LiCe2HO3 (Immm) by r²SCAN shifted to the HSE06 gap => zero-frequency electronic refractive index 2.40, high-frequency dielectric constant 5.74, refractive index at 589 nm 2.62, birefringence Δn at long wavelengths 0.336, birefringence (λ = 589 nm) 0.111, direct absorption onset at α = 1 μm⁻¹ 1.87 eV
I6LiRb2V (#12) by r²SCAN+U+rVV10 shifted to the HSE06 gap => zero-frequency electronic refractive index 2.10, high-frequency dielectric constant 4.40, refractive index at 589 nm 2.42, birefringence Δn at long wavelengths 0.045, birefringence (λ = 589 nm) 0.110, direct absorption onset at α = 1 μm⁻¹ 1.91 eV
SrCr(PO4)2 (P-1) by r²SCAN+U shifted to the HSE06 gap => zero-frequency electronic refractive index 1.94, high-frequency dielectric constant 3.75, refractive index at 589 nm 2.07, birefringence Δn at long wavelengths 0.271, birefringence (λ = 589 nm) 0.493, direct absorption onset at α = 1 μm⁻¹ 1.83 eV
C30H37NO6 (#1) by r²SCAN+rVV10 shifted to the HSE06 gap => zero-frequency electronic refractive index 1.69, high-frequency dielectric constant 2.85, refractive index at 589 nm 1.72, birefringence Δn at long wavelengths 0.149, birefringence (λ = 589 nm) 0.173, Abbe's number 33
GeI6K2O18 (#148) by r²SCAN shifted to the HSE06 gap => zero-frequency electronic refractive index 2.00, high-frequency dielectric constant 4.02, refractive index at 589 nm 2.06, birefringence Δn at long wavelengths 0.066, birefringence (λ = 589 nm) 0.070, Abbe's number 25
AlCs3O7Ti2 (#15) by r²SCAN shifted to the HSE06 gap => zero-frequency electronic refractive index 1.72, high-frequency dielectric constant 2.96, refractive index at 589 nm 1.75, birefringence Δn at long wavelengths 0.065, birefringence (λ = 589 nm) 0.070, Abbe's number 40
AsCl4P3Sr8 (#166) by r²SCAN+rVV10 shifted to the HSE06 gap => zero-frequency electronic refractive index 2.26, high-frequency dielectric constant 5.12, refractive index at 589 nm 2.58, birefringence Δn at long wavelengths 0.019, birefringence (λ = 589 nm) 0.150, direct absorption onset at α = 1 μm⁻¹ 2.26 eV
F6HgInK (#163) by r²SCAN shifted to the HSE06 gap => zero-frequency electronic refractive index 1.47, high-frequency dielectric constant 2.16, refractive index at 589 nm 1.48, birefringence Δn at long wavelengths 0.035, birefringence (λ = 589 nm) 0.037, Abbe's number 55
CoLi2O4Sn (#5) by r²SCAN+U shifted to the HSE06 gap => zero-frequency electronic refractive index 1.95, high-frequency dielectric constant 3.81, refractive index at 589 nm 2.00, birefringence Δn at long wavelengths 0.004, birefringence (λ = 589 nm) 0.008, Abbe's number 28
beryllium telluride (#164) by r²SCAN+rVV10 shifted to the HSE06 gap => zero-frequency electronic refractive index 2.59, high-frequency dielectric constant 6.69, refractive index at 589 nm 2.73, birefringence Δn at long wavelengths 0.043, birefringence (λ = 589 nm) 0.057, Abbe's number 15; vs measured: BeTe (F-43m): refractive index = 2.65 (at 589 nm); BeTe (zinc blende, F-43m): electronic permittivity = 7 (298 K, infrared reflection)
InOAt (Pmmn) by r²SCAN+rVV10 shifted to the HSE06 gap => zero-frequency electronic refractive index 2.40, high-frequency dielectric constant 5.75, refractive index at 589 nm 2.54, birefringence Δn at long wavelengths 0.472, birefringence (λ = 589 nm) 0.593, direct absorption onset at α = 1 μm⁻¹ 1.45 eV
CsLa2CuSe4 (Cmcm) by r²SCAN+rVV10 shifted to the HSE06 gap => zero-frequency electronic refractive index 2.46, high-frequency dielectric constant 6.05, refractive index at 589 nm 2.66, birefringence Δn at long wavelengths 0.122, birefringence (λ = 589 nm) 0.199, direct absorption onset at α = 1 μm⁻¹ 2.93 eV
BrSbTe (#156) by r²SCAN shifted to the HSE06 gap with spin–orbit coupling => zero-frequency electronic refractive index 3.46, high-frequency dielectric constant 11.9, refractive index at 589 nm 4.25, birefringence Δn at long wavelengths 0.397, birefringence (λ = 589 nm) 0.833, direct absorption onset at α = 1 μm⁻¹ 1.16 eV
diindium pentatelluride(I) by r²SCAN+rVV10 shifted to the HSE06 gap => zero-frequency electronic refractive index 3.50, high-frequency dielectric constant 12.3, refractive index at 589 nm 4.97, birefringence Δn at long wavelengths 0.684, birefringence (λ = 589 nm) 2.082, direct absorption onset at α = 1 μm⁻¹ 1.69 eV
monoclinic F6KRb2Y by r²SCAN shifted to the HSE06 gap => zero-frequency electronic refractive index 1.42, high-frequency dielectric constant 2.01, refractive index at 589 nm 1.42, birefringence Δn at long wavelengths 0.002, birefringence (λ = 589 nm) 0.002, Abbe's number 98
IrK3Rh2Se6 (#12) by r²SCAN shifted to the HSE06 gap => zero-frequency electronic refractive index 3.02, high-frequency dielectric constant 9.10, refractive index at 589 nm 3.91, birefringence Δn at long wavelengths 0.632, birefringence (λ = 589 nm) 1.127, direct absorption onset at α = 1 μm⁻¹ 1.98 eV